[GGA-PBEsol] BiSSbTe2, neutral antisite antimony on the tellurium sublattice (next to 2 Bi and 1 Sb) in a sheet, 20-atom cell (remark: doubtful): work function φ = 5.28 eV
[PBE+D3(BJ)] CdHgSe2 (P3m1), substitutional zinc on the cadmium site (site 2 of 2), 1 in 8: theoretical E_gap (HOMO-LUMO) = 0.000 eV